Computed values

At the HSEsol level, Co₂PrSi₂ (I4/mmm) shows a net spin moment of 0.40 μB per atom.
According to HSE06, a (112̄0)-oriented Ni₃Ti₂Si₄ surface (P3̄m1) (3.8 Å thick layer) has a calculated bandgap of 0.00 eV.
At the r2SCAN level, S_Se in NpOSe (P4/nmm) (1 in every 8 substituted) shows a total magnetization of the cell of 24.02 Bohr magnetons and a maximum local spin moment of 2.813 Bohr magnetons.
According to r2SCAN, Sc_Ti (10-fold site) in Cu₄Ti₃ (I4/mmm) (1 in every 15 substituted) has an energy of substitution of -0.15 eV.